Calculated properties

Q: What does AM05 give for TaNbW4Mo10 (space group P4/mmm, no. 123) (remark: doubtful: it includes the strain energy of another functional's geometry)?
A: The NbW2Mo5–TaW2Mo5 mixing energy (I4/mmm endmembers as reference) is -0.207 meV atom⁻¹.